First-principles data

Compound & Space group & System & Method & Remark & Result \\
\hline
tetragonal rutile SnO$_2$ & - & V$_{\mathrm{Sn}}$-Ta$_{\mathrm{Sn}}$ complex, charge -2, spin 1/2, about C1 symmetry, nucleus: Ta with 6 O at 1.82 to 2.15 Å, part of the defect, 5.03 Å from the atom with the most spin & HSE06 hybrid DFT & transition-metal guests' couplings missed their lab check; the PAW potential made test molecules' isotropic parts too large; the isotropic part lacks core polarization; in a test radical the isotropic part was over 25% off the all-electron value & isotropic hyperfine coupling constant of ¹⁸¹Ta -0.04 MHz \\
4H-SiC & - & point defect Ta$_{\mathrm{Si}}$, 4H polytype, charge -1, spin 1, on the quasi-cubic site of Si, about C3v symmetry, nucleus: Ta with 5 C at 2.07 to 2.77 Å, part of the defect and with the most spin & PBEsol on HSE06 geometries & - & ∫(ρ↑ − ρ↓) dV over the atom's Voronoi cell 0.827 electrons \\
the product complex of the gas-phase ligand exchange Rh(acac)(cod) + Al(CH3)2Cl → Rh(cod)Cl + Al(acac)(CH3)2 & - & singlet; acac: acetylacetonate, cod: 1,5-cyclooctadiene & PBE0-D3(BJ)//ωB97X-D3(BJ) & not checked against measurements & ΔH(298 K) relative to separated reactants -150.5 kJ mol⁻¹ \\
ordered Mg$_{0.75}$Cd$_{0.25}$Te & #215 & point defect Hf$_{\mathrm{Cd}}$, an ordered alloy & HSE06 hybrid DFT & - & most positive stable charge state 2 e; lower limit of the stable charge states 0.00 e \\
amorphous In-Ga oxide (In:Ga = 1:2) & - & Ga atom (bonded to 5 O at 1.82 to 2.31 Å), defect-free, quenched sample 3 & r²SCAN with semicore states & such values missed their lab check; a learned potential made the glass & quadrupole interaction constant C_Q of the ⁷¹Ga nucleus -30.5 MHz \\
amorphous In-Ga-Zn oxide (In:Ga:Zn = 3:1:1) & - & O atom (of a hydroxyl; neighbours Zn at 2.10 Å (which has 3 O), In at 2.30 Å (6 O), In at 2.36 Å (6 O); H at 0.981 Å; 0.98 Å from the defect) at interstitial H (charge -1; as a hydroxyl; nearest metals In at 2.6 Å, Zn at 2.8 Å, In at 2.8 Å, In at 2.9 Å and In at 3.0 Å) & LAK ΔSCF on r²SCAN geometries & a learned potential made the glass; it may ionize in a larger cell; metals trap two of the electrons, and in HSE06 such forms are almost never as stable as charge +1; includes a lasting rearrangement of the glass; without the cell's charged background, about 0.2 eV higher per unit of positive charge & oxygen 1s core-level binding energy minus its mean value in the film without defects 1.11 eV \\
t-ZrO$_2$ (P42/nmc) with 3.12% C on the anion sites and 3.12% compensating O vacancies (per O site) & - & stress-free, Zr32C2O60 cell & DFT (PBEsol) & the same calculation in r2SCAN+rVV10 missed its lab check & average clamped static dielectric constant 44.2; ε$_{min}$^S (static, smallest principal value) 22.7; intermediate principal component of the static permittivity tensor (clamped) 52.3; highest principal static k value at fixed strain 57.6 \\
WC & P-6m2 & Ga migration by the vacancy mechanism, on C's site, paired with a vacancy of C & optB86b-vdW on r²SCAN geometries & not checked against measurements; activation energies built on it missed their lab check & E$_m$ in the (001) plane 3.22 eV; upper limit on the migration energy for diffusion in all three dimensions 5.85 eV; highest saddle-point energy for solute jumps, relative to the most stable solute–vacancy pair 2.05 eV \\